Simulation summary

* monoclinic WMo2Se3Te3 [Cm, no. 8], freestanding sheet, thickness 1 layer: vdW-DF-cx (remark: doubtful) electron affinity 3.57 eV